Computed values

Task: estimate the GGA-PBEsol result for Ba2CoOsO6 (I4/mmm) (constrained to the Sr2CoOsO6 lattice).
Answer: longitudinal speed of sound in a polycrystal 6.058 km/s, transverse speed of sound in a polycrystal 3.078 km/s and elastic Debye temperature 450.7 K

Q: What does GFN1-xTB (tight binding) give for Pt7Pb (Fm-3m) (constrained to the Pt7Ge lattice)?
A: The longitudinal speed of sound in a polycrystal is 3.687 km/s, the transverse speed of sound in a polycrystal is 0.927 km/s and the elastic Debye temperature is 124.1 K.